Computed values

A V_{Cu}^{0} center (site 3 of 3) in Sc-Cu-In compound ScCu9In2 (space group C2/m, monoclinic) (periodic cell with 36 atoms) was studied in r2SCAN, where its mean outward displacement of first-shell atoms from the defect site equals -0.047 Å and its maximum atomic displacement in the host lattice equals 0.103 Å.